Simulation summary

compound & space group & functional & intraband plasma frequency [eV] & √⟨v_F²⟩ [×10⁵ m/s] & ρ$_{0λ}$ product [×10⁻¹⁶ Ω m²] & min. plasma freq. [eV] & ħω_p (max) [eV] & resistivity–mean free path product along the best axis [×10⁻¹⁶ Ω m²] \\
\hline
cerium iron silicide CeFe₉Si₄ & No. 140 & r²SCAN & 2.52 & 2.10 & 20.1 & 2.35 & 2.82 & 16.4 \\